Calculated properties

Calculations on GaSnBi (I4mm) with r2SCAN+SOC yield a density of states within about 0.2 eV of the Fermi energy of 0.498 states/eV per atom and an average Fermi velocity of 10.14 10⁵ m/s.
With DFT (r2SCAN), we obtain for YNiZn11 (P-1) a density of states within about 0.4 eV of the Fermi energy of 0.345 states/eV per atom.
With HSE12s, we obtain for the (11-20) face of Na3LaCl6 (R-3) (10.5 Å film) a calculated minimum vertical band gap of 5.772 eV.
With PET-OMat-S (machine-learned potential), we obtain for a neutral Hf vacancy in HfCo2P2 (P-3m1) (30-atom cell, from the pure elements) a formation energy E_f of 3.1 eV.
With hybrid DFT (HSE06), we obtain for A15 Ta3Au (Pm-3n) (remark: doubtful: it includes the strain energy of another functional's geometry) a formation energy from the elements of 0.0 eV per atom.
With DFT (PBEsol), we obtain for the point defect Ta(Ti) (14-fold site) in Ti3NbMn4 (Pmmm) (1 in 12) a density of states within about 0.4 eV of the Fermi energy of 0.958 states/eV per atom.
Calculations on RuPt5Ag4Cu4 (P1) with DFT (r2SCAN) yield a density of states within about 0.4 eV of the Fermi energy of 0.601 states/eV per atom and a ΔE_mix vs. C2/m Pt3Ag2Cu2 and C2/m Ru3Ag2Cu2 of 9.643 meV atom⁻¹.
With r2SCAN+rVV10, we obtain for the (001) face of wolframite-type ferrous tungstate (4.9 Å film) a net spin moment of 0.7 μB/atom.